[PBEsol] Mg₃Cd₃Se₂Te₄ in #156, zinc atom occupying a magnesium lattice site (site 2 of 3), 1 in 9: substitution energy = 0.94 eV
[r2SCAN] Mg₆Rh₂Pt in #164, zinc atom occupying a platinum lattice site, 1 in 4: substitution energy = 2.01 eV
[r2SCAN+rVV10] Ni₅As in #12, antimony atom occupying an arsenic lattice site, 1 in 6 (remark: doubtful: it includes the strain energy of another functional's geometry): substitution energy = 0.54 eV
[r2SCAN] HfTi₄N₅ in #139, tantalum atom occupying a hafnium lattice site, 1 in 5: substitution energy = 1.36 eV